DFT (r2SCAN) run on gallium antimonide (GaSb) in F-43m, under [211] uniaxial tensile stress finished: lowest phonon frequency (over a small supercell's wavevectors without the translations, negative if imaginary, at 17.5% tensile strain) = 1.54 THz
binary-encounter-Bethe (BEB) theory on G0W0 levels//ωB97X-D3(BJ) run on gaseous CoCl2(NMe3), name: dichloro(trimethylamine)cobalt (remark: not checked against measurements) finished: total electron-impact ionization cross section at 10 eV = 0.0119 Å², total electron-impact ionization cross section at 12 eV = 0.673 Å², total electron-impact ionization cross section at 15 eV = 2.74 Å², total electron-impact ionization cross section at 20 eV = 6.97 Å², total electron-impact ionization cross section at 30 eV = 13.4 Å², total electron-impact ionization cross section at 50 eV = 19.1 Å²